Calculations on Ga2O3 (C2/m) (β-gallia-type structure, axes b < c < a, β = 104°, in compression along [001], other stresses relaxed) with r²SCAN (remark: past the first instability in r2SCAN) yield a separation of the gallium–oxygen neighbours most extended by the load at 12% applied compressive strain of 2.035 Å, a separation of the gallium–oxygen neighbours most extended by the load at 14% applied compressive strain of 2.060 Å, a separation of the gallium–oxygen neighbours most extended by the load at 16% applied compressive strain of 2.088 Å, a separation of the gallium–oxygen neighbours most extended by the load at 18% applied compressive strain of 2.120 Å, a separation of the gallium–oxygen neighbours most extended by the load at 20% applied compressive strain of 2.153 Å and a separation of the gallium–oxygen neighbours most extended by the load at 22% applied compressive strain of 2.188 Å.
With LDA on r2SCAN+rVV10 geometries, we obtain for a free-standing HfO2 slab (parent phase: monoclinic P21/c, orientation: (001), cation layers: 6) (2×1 cell, bare, doped with 1 N for O and 1 F for O per 53 Å² cell, dopants in the middle layers) (remark: not checked against measurements) a ΔE_sol for host + HF + NH3 → N-doped host + H2O of 1.860 eV per N and an absolute value of the change in the vacuum potential jump on dopant incorporation of 0.41 eV.
Calculations on interstitial H near the interface of HfO2 on Ge(001) (0.2 Å into the Ge from interface 1, the upper (001) face of Ge against HfO2, bonded to 1 O at charge +1, bonded to 1 O at charge -1) with HISS (remark: one site in one model; shallow levels aren't counted; includes a wider rearrangement of the stack) yield a single stable charge state over the full range of E_F in the Ge gap of 1 e.
With PBE0-D3(BJ)//ωB97X-D3(BJ), we obtain for the exit-channel complex of the protolysis Pt(CH2CHCH2)2(g) + CH3CH2OH(g) → Pt(CH2CHCH2)(CH3CH2O)(g) + CH3CHCH2(g) (singlet) (remark: not checked against measurements) an enthalpy at 298 K with respect to the infinitely separated reactants of -11.1 kJ mol⁻¹.
Calculations on the aqueous reduction [WOF(OH)2(H2O)2] + H⁺ + e⁻ → [WF(OH)3(H2O)2] with PBE0-D3(BJ)/SMD//B3LYP-D4 with 12 explicit outer waters (remark: the method's mean absolute error on like measurements is 0.19 V) yield a standard reduction potential vs. SHE of -0.96 V.
With LAK on r2SCAN geometries, we obtain for an O atom (bonded to 3 In and 1 Ga; 3.65 Å from the defect) at an O vacancy (charge +2; the missing O was bonded to 4 In; nearest metals In at 2.3 Å, In at 2.4 Å, In at 2.5 Å, In at 2.8 Å and In at 3.0 Å) in amorphous indium-gallium oxide (2:1 In:Ga) (remark: such values missed their lab check; a learned potential made the glass) a ¹⁷O QCC (C_Q) of -1.97 MHz.
With HSE06 on r2SCAN+rVV10 geometries, we obtain for a rock-salt CaO supercell with 8 of its 16 Ca atoms replaced by Ba (one quasi-random cell, stress-free) (remark: not checked against measurements) a mixing enthalpy at 0 K relative to 0.5 rock-salt CaO + 0.5 rock-salt BaO of 225.8 meV per formula unit.
With r2SCAN+rVV10, we obtain for a free-standing HfO2 slab (parent phase: monoclinic P21/c, orientation: (001), cation layers: 6) (2×1 cell, bare, doped with 1 Mg for Hf and 1 O vacancy per 53 Å² cell, dopants in the outermost cation layer) (remark: not checked against measurements; the k-mesh can miss a band edge) an ionisation energy I for the face near the dopant sites of 6.86 eV, an ionization potential on the side away from the dopants of 7.40 eV, a depth of the conduction band minimum below the vacuum level of the face near the dopants of 2.67 eV, an electron affinity χ on the far side of the film of 3.22 eV and a computed band-gap energy (counting any surface states) of 4.2 eV.
With r2SCAN+rVV10//rev-vdW-DF2, we obtain for the reaction MoI4(g) + 2 SiH4(g) → MoSi2(s) + 4 H2(g) + 2 I2(g) (remark: this method missed its lab check, putting depositions too far uphill) an electronic contribution to the reaction energy of -0.30 eV, a free energy of reaction, ΔG_r, at 200 °C and a partial pressure of 1 bar for each gas of -1.78 eV, a free energy of reaction, ΔG_r, at 300 °C and a partial pressure of 1 bar for each gas of -2.06 eV and a free energy of reaction, ΔG_r, at 400 °C and a partial pressure of 1 bar for each gas of -2.34 eV.
With r²SCAN, we obtain for the N–H complex (N_O–H_i) in quartz-type GeO2 (in its lowest form at each charge) (remark: the supercell may bias an open shell's anisotropy; not checked against measurements) a slope of defect formation energy vs. (001) biaxial tensile strain, charge state +1, Fermi level at VBM of 12 meV/%, a rate of change of the formation energy with uniaxial-stress tensile strain along [100], q = +1, Fermi energy at the valence band edge, lowest value over orientations of -10 meV/% and a max ∂E_form/∂ε for [100] uniaxial stress, tension positive, maximum taken over orientations, charge state q = +1, ε_F = VBM of 14 meV/%.
Calculations on an O atom (bonded to 4 Hf at 2.15 to 2.33 Å; 2.4 Å from the defect's centre; 4.1 Å into the monoclinic HfO2(010) from the electrode's outer plane) at H on O's site (1.8 Å into the monoclinic HfO2(010) from the electrode's outer plane) in a stack of Mo(110)/m-HfO2(010)/Mo(110) MIM structure with 5.6 added oxygen atoms per nm² with LAK ΔSCF on r2SCAN geometries (remark: atoms' shifts narrowly missed their lab check; one small model of the interface) yield an O 1s binding energy shift with respect to the same atom without the defect of 0.19 eV.
With RPBE//r2SCAN+rVV10, we obtain for TiSi2(C54)(001), rearranged from the bare surface, at 3.8 adsorbed S per nm² (1.57 nm² cell) (remark: a rebuilt layer, which a real surface needn't reach) a WF of 4.08 eV and a work function change relative to the unmodified surface of -0.22 eV.
Calculations on a Pd-on-C substitution (Pd_C) in HfC (Fm-3m) with r²SCAN (remark: not checked against measurements) yield a solution energy of Pd relative to bulk Pd and diamond of 4.09 eV.
With HSE, we obtain for the H–O complex (H_i–O_i) in 4H-SiC (P6_3mc) (net spin 1 μB at charge 0 and 0 μB at charge -1, in a metastable form at charge 0) (remark: one charge is never the lowest (negative U); such values missed their lab check) a Franck–Condon energy E_FC in final charge state 0, from the ground-state geometry of initial charge state -1 of 0.50 eV, a Huang-Rhys parameter for charge state 0, from the relaxed geometry of charge state -1 of 6.1, an effective phonon energy ħΩ in charge state 0, along the 0/-1 configuration coordinate of 78 meV, a Franck–Condon energy E_FC in final charge state -1, from the ground-state geometry of initial charge state 0 of 0.70 eV, a Huang-Rhys parameter for charge state -1, from the relaxed geometry of charge state 0 of 7.3 and an effective phonon energy ħΩ in charge state -1, along the 0/-1 configuration coordinate of 93 meV.
Calculations on the aqueous cleavage of the Si-N bond of Si(NH2)2(OH)-NHSiH3 (a cluster model of silicon nitride) by HF2⁻ (4 further explicit waters, etchant at 1 mol/L, an alternative to the lowest path found, associative path) with LC-ωPBE-D3(BJ)/SMD//B3LYP-D4 (remark: this method missed its lab check; ωB97M-V's Si-N barriers are far below those from measured etch rates) yield a Gibbs energy of activation at 25 °C taken as the largest increase from the reactants or any preceding minimum of 82.7 kJ mol⁻¹.
Calculations on a Zn atom (bonded to 5 O; 3.85 Å from the defect) at an O vacancy (charge +2; the missing O was bonded to 1 Ga and 2 Zn; nearest metals Zn at 2.1 Å, Ga at 2.1 Å, Zn at 2.9 Å, In at 2.9 Å and Ga at 3.1 Å) in amorphous InGaZnO4 (cooled at 3 K/ps) with HSE06 on r2SCAN geometries (remark: such values missed their lab check; a learned potential made the glass; includes a lasting rearrangement of the glass) yield a ⁶⁷Zn quadrupole coupling constant (C_Q) of 16.5 MHz.
Calculations on an O atom (bonded to 1 In and 2 Ga; 2.81 Å from the defect) at an O vacancy (charge 0; the missing O was bonded to 3 Ga; nearest metals Ga at 1.5 Å, Ga at 1.6 Å, Ga at 2.6 Å, Ga at 3.5 Å and Zn at 3.5 Å) in amorphous multicomponent oxide with In, Ga and Zn cations in a mole ratio of 1:4:1 with LAK on r2SCAN geometries (remark: such values missed their lab check; a learned potential made the glass) yield a ¹⁷O QCC (C_Q) of 4.90 MHz.
With RPBE//rev-vdW-DF2, we obtain for the reaction SiHI3* → SiHI2* + I* on Ni-terminated δ-Ni2Si(100) (axes b < a < c) precovered with 2.9 PF3 per nm² (1.05 nm² cell) (remark: the layer rearranges into a higher form than its reference, and a lower one may exist; an adsorbate has partly split; an adsorbed state may be short-lived) an activation energy from the adsorbed reactant of 0.25 eV.
With r2SCAN with semicore states, we obtain for an In atom (bonded to 6 O at 2.11 to 2.32 Å) in amorphous indium-gallium oxide (1:5 In:Ga) (defect-free, quenched sample 4) (remark: such values missed their lab check, which had only other elements; a learned potential made the glass) a C_Q(¹¹⁵In) of -236 MHz.
Calculations on the protolytic elimination of HCl from ScHCl2 + H2 to form ScH2Cl in the gas phase with ωB97X-D3(BJ) yield a d(Sc-Cl) for the reacting bond of reactant 1 of 2.28 Å, a Mayer bond order in reactant 1 of the Sc–Cl bond involved in the reaction of 1.05, a Hirshfeld atomic charge on scandium in reactant 1 of 0.71 e, a reactive hydrogen–hydrogen bond length in the second reactant of 0.76 Å and a MBO of the reacting H–H bond in reactant 2 of 1.00.
With r2SCAN+rVV10, we obtain for the reaction O-AlH2(NEtMe2)* + H2O → O-AlH(OH)(NEtMe2)* + H2 (co-reactant's ligand exchange; following O-H* + AlH3(NEtMe2) → O-AlH2(NEtMe2)* + H2; the grafted Al is bonded to one O and one OH of the surface) on hydroxylated α-Al2O3(0001), with 15.3 bridging OH per nm² (1.37 nm² cell) (remark: not checked against measurements) an adsorption energy prior to reaction, negative for binding of -0.70 eV.
With HISS, we obtain for the P–vacancy complex (P_Si–Vac_N) in β-Si3N4 (on the N site with 3 Si neighbours at a mean 1.74 Å, net spin 0 μB at charge -2 and 1 μB at charge -3) (remark: a lower electronic state was found; it has rearranged away from the named sites; such values missed their lab check) a Franck–Condon energy E_FC in final charge state -2, from the ground-state geometry of initial charge state -3 of 1.58 eV, a Huang-Rhys parameter for charge state -2, from the relaxed geometry of charge state -3 of 30, an effective phonon energy ħΩ in charge state -2, along the -2/-3 configuration coordinate of 49 meV, a Franck–Condon energy E_FC in final charge state -3, from the ground-state geometry of initial charge state -2 of 1.77 eV, a Huang-Rhys parameter for charge state -3, from the relaxed geometry of charge state -2 of 63 and an effective phonon energy ħΩ in charge state -3, along the -2/-3 configuration coordinate of 25 meV.
Calculations on the cleavage of the Si–H bond in SiH(SiH3)F-H (Si cluster model) by aqueous HF2⁻ (3 further explicit waters, etchant at 1 mol/L, associative path) with DLPNO-CCSD(T)/CBS//B3LYP-D4 plus ωB97M-V/SMD solvation (remark: this method missed its lab check; no saddle was found, so a constrained structure stands in for it) yield a free energy of the Si–F bond-forming transition state TS1 relative to the isolated reactants at 25 °C of 32.0 kJ mol⁻¹.
With HSE, we obtain for the Mg–Zn complex (Mg_Al–Zn_Al) in wurtzite AlN (charge +1, spin 3/2, about C1 symmetry, nucleus: N with 3 Al at 1.89 to 1.92 Å and 1 Zn at 2.07 Å, 6.12 Å from the atom with the most spin) (remark: the ground state is unsure) a l = 1 component of the spin population in the atom's PAW sphere of 0.347 electrons.
With HSE, we obtain for the As–S complex (As_Si–S_Si) in Si-I (charge 0, spin 1/2, about Cs symmetry, nucleus: Si with 4 Si at 2.35 to 2.36 Å, 3.84 Å from the atom with the most spin, mean of 2 alike) (remark: the cell is far too small for this state; the isotropic part lacks core polarization) a weakest principal silicon-29 hyperfine coupling of -19.0 MHz, a ²⁹Si principal hyperfine coupling constant (intermediate in magnitude) of -19.1 MHz and a largest-magnitude principal value of the ²⁹Si hyperfine tensor of -21.1 MHz.
With TASK on r2SCAN geometries, we obtain for InGaZnO4 (R3m) with Sc on 6.25% of the Ga sites (7.7×10²⁰ cm⁻³) (crystal with Ga and Zn in separate layers, periodic array of neutral dopants, at the undoped r2SCAN lattice, no spin-orbit coupling) (remark: not checked against measurements) a center of gravity of the scandium d level in the conduction band referenced to the valence band maximum of 5.99 eV, a lowest energy of the scandium d level in the conduction band, referenced to the top of the valence band of 5.90 eV, an upper edge of the scandium d resonance in the conduction band with respect to the valence-band maximum of 6.16 eV, an electron occupancy of the resonant Sc d level in the CB of 0.0 % and a Sc site-projected character of the CB-resonant Sc d state of 63 %.
Calculations on MoO2I2* → MoO2I* + I* on Mo(110) precovered with 14.3 Zn/nm² (1.12 nm² cell) with harmonic transition-state theory on rev-vdW-DF2 (remark: this method missed its lab check on clean surfaces' barriers; an adsorbed state may be short-lived; it may split as it lands; may be too fast, as any rise to the separated fragments isn't counted) yield a decadic logarithm of the forward rate coefficient in s⁻¹ at 200 °C of 12.0, a decadic logarithm of the forward rate coefficient in s⁻¹ at 300 °C of 12.1 and a decadic logarithm of the forward rate coefficient in s⁻¹ at 400 °C of 12.1.
With r2SCAN+rVV10, we obtain for one N2 molecule in amorphous-phase ZrSiO4 (at one cell's lowest site, centred 2.47 Å from the nearest atom of the undisturbed glass, closest contact N to O 2.62 Å) (remark: not checked against measurements; a learned potential made the glass) an energy of solution from the gas phase (negative if energetically favourable) of 0.18 eV and a ZPE correction to the solution energy of 0.05 eV.
With DD-PBE0 on r2SCAN geometries, we obtain for an extra Mo atom in amorphous Ta2O5 (charge +5, mean over cells) (remark: not checked against measurements; a learned potential made the glass; a lower path may be missing; a saddle is unconfirmed) a migration barrier over 10 Å from the lowest-energy site of 3.31 eV.
With HSE, we obtain for interstitial H in the near-interface region of the Si3N4/GaN(1-100) system (2.2 Å into the GaN from interface 2, bonded to 1 N at charge +1, bonded to 3 Ga at charge -1) (remark: one site in one model; its rebonding leaves an atom further out short of a bond) a net spin moment of the cell at charge +1 of 0.00 μB, a length of the shortest bond formed by the H atom, with N, charge state +1 of 1.021 Å and an IAO partial charge on H (charge state +1) of 0.28 e.
With PBEsol ΔSCF on r2SCAN geometries, we obtain for the Hf–vacancy complex (Hf_Zr–Vac_O) in monoclinic ZrO2 (charge +2, on the O site with 3 Zr at 2.05 to 2.16 Å, atom: O with 3 Zr at 2.10 to 2.42 Å and 1 Hf at 2.13 Å, 2.1 Å from the defect) (remark: such values missed their lab check) an O 1s core-level shift relative to the same site in the perfect crystal of 0.75 eV and an O 1s core-level binding energy shift relative to the average over O sites in the perfect crystal of 0.97 eV.
With r2SCAN on HSE06 geometries, we obtain for a H interstitial (H_i) in ZB InP (charge 0, spin 1/2, about C3v symmetry, nucleus: P with 4 In at 2.55 to 2.56 Å, 6.49 Å from the atom with the most spin, mean of 3 alike) (remark: this charge is never the stable one; the isotropic part lacks core polarization) a ³¹P isotropic hyperfine interaction a_iso of 46.8 MHz and a dipolar ³¹P hyperfine coupling T (A∥ = A_iso + 2T) of 5.12 MHz.